Computed values

r2SCAN ΔSCF on r2SCAN+rVV10 geometries gives a surface Si atom (bonded to 4 Ni and Si, and to Cl of the adsorbate; level with the adsorbate-free surface's top heavy atom) beside intact adsorbed WOCl4 on bare NiSi (010) substrate (Pnma axes, b < a, c) (coverage 0.89 per nm²) (remark: its lab check passed, but had no case like this; the thin slab distorts; the surface is metastable, as it has a lower form; at best metastable, as a reacted form is lower) a Si 2p3/2 binding energy (referenced to the Fermi level, calibrated to one measured line) of 99.86 eV, a ΔBE(Si 2p3/2) vs. the substrate peak of 0.29 eV, a ΔBE_initial(Si 2p3/2) vs. substrate peak of 0.22 eV and a core-hole screening contribution to the Si 2p3/2 BE shift relative to the substrate signal of 0.07 eV. PBEsol ΔSCF on r2SCAN+rVV10 geometries predicts that a surface Si atom (bonded to 3 Co and 3 Si, and to Ga of the adsorbate; level with the adsorbate-free surface's top heavy atom) beside reacted GaEt3 (split into C4H10Ga (on Co and Si) and C2H5 (on Si)) on bare CoSi2(111), ending in a Si-Co-Si trilayer (coverage 0.91 per nm²) (remark: its lab check passed, but had no case like this; other products may be lower) has a Si 2p3/2 binding energy (referenced to the Fermi level, calibrated to one measured line) of 98.91 eV and a ΔBE(Si 2p3/2) vs. the substrate peak of -0.67 eV. PBEsol ΔSCF on r2SCAN+rVV10 geometries predicts that a surface Si atom (bonded to 3 N, and to F of the adsorbate; 2.3 Å below the adsorbate-free surface's top heavy atom) beside reacted SiF4 (split into F3Si (on N) and F (on Si)) on amorphous Si3N4 with 4.3 NH2 and 4.3 NH per nm² (coverage 0.86 per nm²) (remark: its lab check passed, but had no case like this; one small patch, and a learned potential made the glass; the surface is metastable, as it has a lower form; other products may be lower) has a BE(Si 2p3/2) relative to E_vac of the surface prior to adsorption (single-line experimental calibration) of 105.47 eV and a ΔBE(Si 2p3/2) vs. the substrate peak of 0.36 eV. HSE06 ΔSCF on r2SCAN+rVV10 geometries predicts that a surface Si atom (bonded to 3 Si, and to F of the adsorbate; 1.3 Å below the adsorbate-free surface's top heavy atom) beside reacted ClF3 (split into Cl (on Si) and 3 × F (on Si)) on Si(100)-(2×1), with one H on each dimer atom (coverage 0.85 per nm²) (remark: other products may be lower) has a BE(Si 2p3/2) relative to E_vac of the surface prior to adsorption (single-line experimental calibration) of 105.04 eV and a ΔBE(Si 2p3/2) vs. the substrate peak of 1.13 eV.